DFT results

ZnHgSeSO8 [Pm], F_O center (site 2 of 6), 1 of 16 replaced by PBE -> calculated widest gap near the Fermi level 1.694 eV, calculated gap between filled and empty levels 0.000 eV
BaPbS2 [R-3m], As substituting for S, 1 in 14 by r²SCANh -> calculated widest gap near the Fermi level 1.585 eV, calculated gap between filled and empty levels 0.598 eV, net spin moment of the cell 1 μB, largest spin moment on one atom 0.251 μB